DFT results

Sc₄Se₃S₂ (No. 12) by r²SCAN+rVV10 → mass density 4.27 g/cm^3, cohesive energy of the solid 5.52 eV atom⁻¹, total density of states (TDOS) at E_F 0.371 per eV per atom
AgAl3As2Te2 (P-4m2) by r²SCANh → calculated electronic band gap 1.67 eV
CuNiGeO₄ (No. 74) by r²SCAN+U → frequency of the most intense IR-active mode 408 cm⁻¹, integrated intensity of the strongest infrared band 1341 km/mol per formula unit, volume-normalised total infrared band strength 57.99 km/mol per Å³, fraction of the total IR intensity in the strongest line 32 %, highest Γ-point phonon frequency without LO–TO splitting 712 cm⁻¹
MgZn2N2 (Ibca) by r2SCAN meta-GGA → V/N 11.7 Å³/atom
Hg₃BeTe₄ (No. 121) by r²SCAN+rVV10 → V/N 31.0 Å³/atom
KInSe₂(101) surface (No. 122) by r2SCAN meta-GGA → E_surf 0.34 J/m^2
MgAg₃ (No. 139) by r2SCAN meta-GGA → r2SCAN-calculated λ × mean-squared phonon energy 54 meV², α²F-weighted log-average phonon energy from r2SCAN 13.2 meV
ThAsSe (No. 129) by r2SCAN meta-GGA → shear elastic modulus 44 GPa, E-modulus 114 GPa
Ti₃Si (No. 194) by r2SCAN meta-GGA → E_f -0.48 eV atom⁻¹
BaRhCu2 (R3m) by r2SCAN meta-GGA → shear elastic modulus 24 GPa, E-modulus 65 GPa
Ti₂Ge (No. 194) by r2SCAN meta-GGA → ratio of the second-largest to the largest principal plasma energy 0.48, solar absorptance α_s (flat surface) 43 %, −Re(ε)/Im(ε) at a wavelength of 1550 nm 0.00, reflectivity at 1550 nm 68 %, difference in reflectivity between polarization directions at a wavelength of 1550 nm 13 points
Bi2FeGaO6 (P1) by Boltzmann equation in the hybrid HSE06 (remark: without scattering by spins) → κ_lat anisotropy (most conductive over least conductive direction) at T = 300 K in HSE06 2.27, κ_L along the lowest-κ_L direction (HSE06, 300 K) 1.53 W/mK, mean phonon thermal conductivity at 300 K from Boltzmann transport with the HSE06 hybrid functional 2.51 W/mK